Calculated properties

## reaction Ir(CH2CHCHCH2)(Cp)* → Ir(cyclo[CCHCHCHCH])(CH2CHCHCH2)* + H* on Ir(211) precovered with 7.7 NH per nm², 1.82 nm² cell
rev-vdW-DF2 results
TS C···H distance (bond cleavage): 1.55 angstrom
ν‡ (magnitude of the imaginary frequency, fixed slab): 850 cm-1
q_ads(TS), net Bader charge: -0.19 e
zero-point energy contribution to the forward activation barrier: -0.22 eV